DFT results

AsGa, antisite arsenic on the gallium sublattice paired with substitutional beryllium on the gallium site (As_Ga–Be_Ga), charge state -1; DFT (r2SCAN); As Bader charge (one atom, 1.4 Å from the defect center) -0.77 e; As Bader charge (one atom, 2.0 Å from the defect center) 0.21 e; mean Bader charge on 2 As atoms at 3.0 Å from the defect centre -0.91 e; mean Bader charge on 2 As atoms at 3.2 Å from the defect centre -0.56 e; mean Bader charge on 2 Ga atoms at 3.5 Å from the defect centre 0.66 e; As Bader charge (one atom, 4.1 Å from the defect center) -0.90 e